Simulation summary

an Al vacancy with added 3 H near the interface of amorphous Al2O3 on amorphous InGaZnO4, 1.8 Å into the amorphous Al2O3 from interface 1; r2SCAN (remark: one site in one model; shallow levels aren't counted); charge state stable throughout the band gap of amorphous InGaZnO₄: 0.00 e